Ni9Zn2B8 (space group C2/m) / r2SCAN / calculated E_gap: 0.00 eV
BaTa2O11As2 (space group #166) / DD-r2SCANH with spin-orbit coupling / calculated E_gap: 5.69 eV
Ba3PN (space group #194) / r2SCAN+rVV10 / calculated E_gap: 1.06 eV
CsSbF6 (space group #148) / HSE06 / calculated E_gap: 7.85 eV
ErBiGeO5 (space group Pbca) / r2SCAN (remark: 4f levels left out) / calculated E_gap: 4.02 eV
InAg3F6 (space group #14) / r2SCAN / calculated E_gap: 1.26 eV
HfSc2Te5 (space group #12) / HSE06 / calculated E_gap: 0.38 eV
α-AlLiO2 (space group #166) / DD-r2SCANH / calculated E_gap: 10.67 eV
Mg3BN3 (space group P63/m) / HSE06 / calculated E_gap: 3.23 eV
WZr (space group #221) / PBE / calculated E_gap: 0.00 eV
Tl3BS3 (space group R3m) / HSE06 / calculated E_gap: 1.42 eV
Cu2NbSi2 (space group #139) / r2SCAN / calculated E_gap: 0.00 eV
NiPrBC (space group #129) / r2SCAN (remark: 4f levels left out) / calculated E_gap: 0.00 eV
HgPb2F6 (space group #71) / HSE06 / calculated E_gap: 4.17 eV
Ca2(PF6)2ClF (space group P-1) / HSE06 / calculated E_gap: 7.45 eV
SrOHBr (space group #12) / HSE06 / calculated E_gap: 5.75 eV